DFT results

At the transition-state theory on r2SCAN+rVV10 level, the reaction O-H* + CoCp2 → O-Co(C5H5)* + CpH (CoCp2 = bis(cyclopentadienyl)cobalt) at a full inhibitor layer of bis(dimethylamino)dimethylsilane (bound by SiMe2(NMe2)2 + H* → SiC4H12N* + C2H7N; 2.1 per nm²) on amorphous SiO2 with 4.1 OH per nm² (1.45 nm² cell, gas at 10 Pa) (remark: not checked against measurements; one patch of a glass that a learned potential made; the slab has a lower form; with estimated vibrations) shows a log10 of the rate constant of desorption of the gaseous product in s⁻¹ (250 °C) of 12.7 and a log10 of the reaction probability per collision (250 °C) of -23.0.